Mg₂TeI₂ in R3̄m, no. 166 was studied in r²SCAN+rVV10, where its in-plane (ab) electron effective mass equals 0.30 m0 and its effective electron mass in the c direction equals 0.93 m0. the barium copper tantalum oxide Ba₂CuTaO₆ in Fm3̄m, no. 225 was studied in r²SCAN, where its size of the spin moment per copper atom with spin-orbit interaction included equals 0.98 μB.